DFT results

ZnAg3Mg (C2/c) by r²SCAN -> Bader volume averaged over Mg sites 6.0 Å3, Bader volume averaged over Ag sites 20.7 Å3, Bader volume averaged over Zn sites 15.7 Å3